With PBEsol on r2SCAN geometries, we obtain for the model's only Ti atom bonded to two Al, two O and one C in the electrode in a stack of Ti3AlC(001)/monoclinic HfO2(001)/Ti3AlC(001) (remark: atoms' shifts narrowly missed their lab check; one small model of the interface; the stack's own moments are left out) an initial-state Ti 2p binding-energy shift (relative to the mean line inside the electrode) of 0.80 eV.